First-principles data

formula  symmetry  system  theory  remark  result  experiment
δ-Al3Ni2  -  sheared by +4.5% between the [1-100] and [11-20] axes  rSCAN  -  D(E) averaged from about 0.2 eV below to about 0.2 eV above E_F 0.244 states/eV per atom  -
Fe2PtAl3  P4/mmm  -  r²SCAN+SOC  -  D(E) averaged from about 0.2 eV below to about 0.2 eV above E_F 0.679 states/eV per atom; maximum spin magnetic moment on a single atom 0.147 μ_B; largest orbital moment magnitude on any atom 0.010 μ_B  -
CoNi2  C2/m  ε_[010] = -1%, uniaxial  DFT-r2SCAN  -  D(E) averaged from about 0.2 eV below to about 0.2 eV above E_F 0.851 states/eV per atom; spin polarization P close to the Fermi level -68.63 %; maximum spin magnetic moment on a single atom 1.902 μ_B  -
Zr2TiBi  Cmcm  -  DFT-r2SCAN  -  D(E) averaged from about 0.2 eV below to about 0.2 eV above E_F 0.999 states/eV per atom  -
Nb2MoS6  -  nanosheet  GFN1-xTB (tight binding)  -  D(E) averaged from about 0.2 eV below to about 0.2 eV above E_F 1.315 states/eV per atom  -
L10 FeNi  P4/mmm  at 4 GPa  DFT-r2SCAN  -  D(E) averaged from about 0.2 eV below to about 0.2 eV above E_F 0.579 states/eV per atom; average band velocity magnitude at E_F 5.325 10⁵ m/s; spin polarization P close to the Fermi level -54.67 %; maximum spin magnetic moment on a single atom 2.866 μ_B  Fe0.5Ni0.5 (alloy, Fm-3m) at ambient pressure: ordered moment 2.6 μB (for Fe, neutron diffraction and magnetometry)
HfZrZn2Ga4  I4/mmm  under biaxial strain of +1% in the (110) plane  DFT (LDA)  -  D(E) averaged from about 0.2 eV below to about 0.2 eV above E_F 0.285 states/eV per atom  -
CrFeIr2  Pmmm  -  DFT-PBEsol  -  D(E) averaged from about 0.2 eV below to about 0.2 eV above E_F 1.003 states/eV per atom; average band velocity magnitude at E_F 3.376 10⁵ m/s; spin polarization P close to the Fermi level -1.68 %; isotropic shear modulus μ (Hill approximation) 171.5 GPa; aggregate Young's modulus Y (VRH) 427.2 GPa; maximum spin magnetic moment on a single atom 2.291 μ_B  -
BePb3Te3S  R3m  keeping the BeHg3Te3S lattice  DFT (LDA)  -  D(E) averaged from about 0.2 eV below to about 0.2 eV above E_F 0.351 states/eV per atom  -
NiTe2  P63/mmc  -  rVV10  -  D(E) averaged from about 0.2 eV below to about 0.2 eV above E_F 0.591 states/eV per atom; ΔE relative to R-3m 72.27 meV atom⁻¹  -
W5Ge  Cmmm  -  BEEF-vdW  -  D(E) averaged from about 0.2 eV below to about 0.2 eV above E_F 0.730 states/eV per atom  -
Y3Pt2AuIn3  P-62m  -  PBEsol+U  -  D(E) averaged from about 0.2 eV below to about 0.2 eV above E_F 0.535 states/eV per atom  -
AuIn2SnBi  P3m1  under biaxial strain of +3% in the (0001) plane  SCAN+rVV10  -  D(E) averaged from about 0.2 eV below to about 0.2 eV above E_F 0.415 states/eV per atom; mean in-plane normal stress in the tension-positive convention 2.158 GPa  -
Al3Te4  C2/m  keeping the Sc3Te4 lattice  DFT-r2SCAN  -  D(E) averaged from about 0.2 eV below to about 0.2 eV above E_F 0.201 states/eV per atom  -
CaPtPd2  P4/mmm  -  DFT-HSE06  -  D(E) averaged from about 0.2 eV below to about 0.2 eV above E_F 0.445 states/eV per atom; average band velocity magnitude at E_F 5.380 10⁵ m/s; isotropic shear modulus μ (Hill approximation) 44.88 GPa; aggregate Young's modulus Y (VRH) 119.5 GPa; elastic modulus C11 155.8 GPa; elastic modulus C12 99.06 GPa  -
CrMn3  Pm-3m  -  r²SCAN+SOC  -  D(E) averaged from about 0.2 eV below to about 0.2 eV above E_F 1.163 states/eV per atom  -
TiRh2Al  Fm-3m  -  LAK  -  D(E) averaged from about 0.2 eV below to about 0.2 eV above E_F 0.767 states/eV per atom; average band velocity magnitude at E_F 2.758 10⁵ m/s  -
TiW4  I4/m  -  HISS  -  D(E) averaged from about 0.2 eV below to about 0.2 eV above E_F 0.453 states/eV per atom  -
SnPtSSe3  P3m1  +0.75% shear strain between [0001] and [11-20]  rev-vdW-DF2  -  D(E) averaged from about 0.2 eV below to about 0.2 eV above E_F 0.098 states/eV per atom; total energy per atom referenced to zero strain 0.052 meV atom⁻¹; shearing stress (τ) 0.102 GPa  -
Ti3Nb3Ge4  Amm2  -  DFT (LDA)  -  D(E) averaged from about 0.2 eV below to about 0.2 eV above E_F 0.419 states/eV per atom  -
CaPdCuGa2  I-4m2  pressurized to 2.5 GPa  BLYP  -  D(E) averaged from about 0.2 eV below to about 0.2 eV above E_F 0.484 states/eV per atom  -
CdO  Pm-3m  -  r²SCAN+D3(BJ)  -  D(E) averaged from about 0.2 eV below to about 0.2 eV above E_F 0.262 states/eV per atom; average band velocity magnitude at E_F 1.505 10⁵ m/s  -
MgTi3Cu4  R-3m  -  DFT-PBEsol  -  D(E) averaged from about 0.2 eV below to about 0.2 eV above E_F 0.918 states/eV per atom; spin polarization P close to the Fermi level 5.75 %; isotropic shear modulus μ (Hill approximation) 43.62 GPa; aggregate Young's modulus Y (VRH) 117.4 GPa; elastic modulus C11 207.4 GPa; elastic modulus C12 96.40 GPa  -
Ni5GeSi  P4/mmm  -  DFT-PBEsol  -  D(E) averaged from about 0.2 eV below to about 0.2 eV above E_F 0.251 states/eV per atom  -
CuBrI  Cmc21  pressurized to 4 GPa  rev-vdW-DF2  -  D(E) averaged from about 0.2 eV below to about 0.2 eV above E_F 1.346 states/eV per atom  -
hcp Cu  P63/mmc  +3% biaxial strain in the (0001) plane  WC  -  D(E) averaged from about 0.2 eV below to about 0.2 eV above E_F 0.327 states/eV per atom; average band velocity magnitude at E_F 9.460 10⁵ m/s  -
RuAgCo2Al4  I4/mmm  -  BLYP  -  D(E) averaged from about 0.2 eV below to about 0.2 eV above E_F 0.419 states/eV per atom  -
ZrGaNi6  P4/mmm  -  DFT-HSE06  -  D(E) averaged from about 0.2 eV below to about 0.2 eV above E_F 0.392 states/eV per atom; isotropic shear modulus μ (Hill approximation) 78.50 GPa; aggregate Young's modulus Y (VRH) 206.8 GPa; elastic modulus C11 310.1 GPa; elastic modulus C12 97.15 GPa; elastic modulus C13 153.4 GPa  -
Ti2Sn  P63/mmc  +3.6% shear strain between [1-100] and [0001]  DFT (LDA)  doubtful: the average over energy may be far from the value at the Fermi level itself, and can even change the other way  D(E) averaged from about 0.2 eV below to about 0.2 eV above E_F 0.677 states/eV per atom  -
La2Ir3CuZn4  P-4m2  -  r²SCAN+D3(BJ)+SOC  doubtful  D(E) averaged from about 0.2 eV below to about 0.2 eV above E_F 0.371 states/eV per atom  -
AgCo4Ni3  P3m1  -2.25% biaxial strain in the (0001) plane, other dimensions held  DFT-HSE06  doubtful: the run may have ended in a false, metastable or unconverged electronic or spin state  D(E) averaged from about 0.2 eV below to about 0.2 eV above E_F 0.255 states/eV per atom; spin polarization P close to the Fermi level -19.25 %; maximum spin magnetic moment on a single atom 2.121 μ_B  -
CaMgCu2As2  P-3m1  keeping the CaMgCu2P2 lattice  optPBE-vdW  -  D(E) averaged from about 0.2 eV below to about 0.2 eV above E_F 0.070 states/eV per atom  -